Na2LiMoF6 [Fm-3m, no. 225] | r²SCAN | heat of formation -2.8 eV per atom
Na2PbCl4 [Cmmm, no. 65] | r²SCAN | heat of formation -1.8 eV per atom
Cu2ZnSiSe2Te2 [Fmm2] | PET-OMAD-S (machine-learned potential) | incompressibility 62 GPa
Y3Ni2Ag [P4/mmm, no. 123] | PBEsol | V/N 20 Å³/atom